Simulation summary

Ga5As4Sb (No. 8) by PET-OMAD-S+D3(BJ) (machine-learned potential) => formation energy -0.22 eV per atom
GeSc2S4 (No. 119) by PBE => formation energy -1.34 eV per atom
SbI3F8 (No. 2) by PBE+D3(BJ) => formation energy -1.68 eV per atom
CuAl (No. 166) by PBEsol => formation energy -0.12 eV per atom [measured: CuAl (η2, C2/m): formation enthalpy -39.9 kJ/mol]